Simulation summary

Q: What does MACE-MPA-0+D3(BJ) (machine-learned potential) give for BaAl₂GeO₆ (space group #148)?
A: The average volume per atom is 13.3 A^3/atom.

Task: estimate the r²SCAN result for AgCuZnGeTe₄ (space group #82) (-1% biaxial strain in the (001) plane).
Answer: relative change in the (001) interplanar spacing 1.222 %

Q: What does PBEsol give for Na₂HgMnCl₆ (space group #146)?
A: The max. atomic spin moment ms is 4.357 Bohr magnetons, the magneto-crystalline anisotropy energy per atom (positive values indicate an easy axis) is -0.004 meV atom⁻¹, the K_MCA (> 0 for an easy axis) is -0.030 MJ/m³ and the local orbital moment on the most magnetic species is 0.002 Bohr magnetons.

Task: estimate the TPSS result for CdHgSSe (space group #156) (-1.6% biaxial strain in the (0001) plane).
Answer: average volume per atom 27.9 A^3/atom

Task: estimate the PBEsol result for BaSrCo₂O₆ (space group #123) (started as P4/m).
Answer: magnetization M 0.52 Bohr magnetons per atom

Task: estimate the PBEsol result for zinc metasilicate (space group #38) (on the lattice of ZnGeO3).
Answer: Debye characteristic temperature from elastic data 463.4 K

Q: What does r²SCAN give for TaW₄Cr₄ (space group #139) (at 3 GPa)?
A: The change in cell volume is -1.034 %.

Task: estimate the HISS result for DyIBr (space group P21/m).
Answer: max. atomic spin moment ms 4.005 Bohr magnetons